Computed values

With r2SCAN+rVV10, we obtain for the etch step (*Si)2(*SiF)SiF → the surface without it + SiF2(g) (SiF2 leaving, with its neighbour's F; biaxially strained by -2%) on (2×1)-reconstructed Si(100) surface with each dimer atom capped by a single F (1.14 nm² cell) (remark: for the first to leave a perfect terrace) a change in perpendicular dipole moment per cell from the starting surface to the end of the step (positive towards the vacuum, any evolved gas removed) of 0.21 e Å.